amorphous HfO₂ with 6.7 OH/nm², reaction HfCl4 → HfCl3* + Cl* at a full inhibitor layer of aniline (bound by aniline + OH* → C6H6N* + H2O; 4.2 per nm²), 1.19 nm² slab cell, gas phase at 10 Pa by transition-state theory on optB88-vdW//r2SCAN+rVV10 (remark: not checked against measurements; an unconfirmed saddle; one patch of a glass that a learned potential made; other bonds change too; the product can fall back, so it assumes a further step that takes 1 s; with estimated vibrations) → common logarithm of the net per-site reaction rate in s⁻¹ at 150 °C, competition from other reactions ignored -25.2, common logarithm of the net per-site reaction rate in s⁻¹ at 250 °C, competition from other reactions ignored -23.0, common logarithm of the net per-site reaction rate in s⁻¹ at 350 °C, competition from other reactions ignored -21.5